Simulation summary

| Crystal | System | Theory | Remark | Transition level above valence band of amorphous InGaZnO4 (+2/+1) [eV] |
|---|---|---|---|---|
| N_O + H near the interface of amorphous SiO2 on amorphous InGaZnO4 | 3.0 Å from interface 1 on the amorphous InGaZnO4 side | HISS | one site in one model; a metastable level in HSE06; the glass itself may hold the carrier; the passivant doesn't stay bonded at the defect; includes a wider rearrangement of the stack; the same calculation in HSE06 missed its lab check | 2.56 |